In experiments on CuSO4 (Pnma), the refractive index is 1.733 (at 589 nm, 298 K).
Task: estimate the DFT-HSE06 result for CuSO4 [Pnma] (on the r2SCAN+D3 structure) (remark: on the structure from r²SCAN+D3, of the electrons alone, at long wavelengths).
Answer: optical index n 1.74 and n_max − n_min 0.0207